DFT results

Task: estimate the LC-ωPBE-D3(BJ)/SMD//B3LYP-D4 result for the scission by aqueous HF<sub>2</sub>⁻ of the Hf–N bond in a Hf(OH)<sub>3</sub>-NHHf(OH)<sub>3</sub> cluster modeling the oxidized surface of hafnium nitride (3 extra explicit H2O, [etchant] = 1 M, incoming ligand coordinates to the metal first) (remark: this method missed its lab check; no saddle was found, so a constrained structure stands in for it; includes the metal's uptake of water; the metal may hold too few waters; forms with a further bridge, which can be much lower, were left out).
Answer: Gibbs energy of the third transition state relative to the separated reactants (Hf-N breaks, 25 °C) -176.9 kJ/mol

Task: estimate the LC-ωPBE-D3(BJ)/SMD//B3LYP-D4 result for the aqueous cleavage of the Si-N bond of SiF3-N(CH3)2 (a cluster model of SiCN) by H3PO4 (3 further explicit waters, etchant at 1 mol/L, associative path) (remark: this method missed its lab check; in ωB97M-V/SMD it lies below a neighboring minimum, so is no barrier from that side).
Answer: Gibbs energy of the third transition state relative to the separated reactants (H transfer, 25 °C) -68.2 kJ/mol

Task: estimate the LC-ωPBE-D3(BJ)/SMD//B3LYP-D4 result for the aqueous cleavage of the Si-N bond of Si(SiH3)2(NH2)-NHSiH3 (a cluster model of silicon-rich nitride) by F⁻ (3 further explicit waters, etchant at 1 mol/L, associative path) (remark: this method missed its lab check; no saddle was found, so a constrained structure stands in for it).
Answer: Gibbs energy of the third transition state relative to the separated reactants (Si-N breaks, 25 °C) 88.2 kJ/mol

Task: estimate the ωB97M-V/C-PCM//B3LYP-D4 result for acid hydrolysis of the Ge–O bond in the GeO<sub>2</sub> cluster model Ge(OGeH<sub>3</sub>)<sub>2</sub>(OH)-OGeH<sub>3</sub> by aqueous H<sub>3</sub>O⁺ (3 extra explicit H2O, [etchant] = 1 M, associative pathway) (remark: this method missed its lab check; probably too high, as the hydronium must stay beside the bond).
Answer: Gibbs energy of the third transition state relative to the separated reactants (Ge-O breaks, 25 °C) 45.7 kJ/mol and Gibbs energy of the product complex relative to the separated reactants (25 °C) 38.1 kJ/mol

Q: What does ωB97M-V/C-PCM//B3LYP-D4 give for the wet-etch step in which aqueous F⁻ breaks the Si-Ge bond of the SiGe cluster model SiH<sub>2</sub>(GeH<sub>3</sub>)-GeH<sub>3</sub> (2 extra explicit H2O, [etchant] = 1 M, associative pathway) (remark: this method missed its lab check; no saddle was found, so a constrained structure stands in for it; a structure keeps a stray imaginary mode)?
A: The Gibbs energy of the third transition state relative to the separated reactants (Si-O forms, 25 °C) is 47.4 kJ/mol.

Task: estimate the ωB97M-V/C-PCM//B3LYP-D4 result for the wet-etch step in which aqueous HF cleaves the Si-Si bond of the Si(OH)<sub>3</sub>-Si(SiH<sub>3</sub>)(GeH<sub>3</sub>)<sub>2</sub> cluster representing SiGe (3 extra explicit H2O, [etchant] = 1 M, associative pathway) (remark: this method missed its lab check; in ωB97M-V/SMD it lies below a neighboring minimum, so is no barrier from that side).
Answer: Gibbs energy of the third transition state relative to the separated reactants (H transfer, 25 °C) 40.5 kJ/mol

Q: What does ωB97M-V/SMD//B3LYP-D4 give for aqueous Si-Ge scission with HF<sub>2</sub>⁻ as the etching species (SiF<sub>3</sub>-Ge(GeH<sub>3</sub>)<sub>3</sub> cluster for SiGe) (3 extra explicit H2O, [etchant] = 1 M, associative pathway) (remark: this method missed its lab check; the vibrations don't confirm a saddle)?
A: The Gibbs energy of the third transition state relative to the separated reactants (Si-Ge breaks, 25 °C) is -0.1 kJ/mol.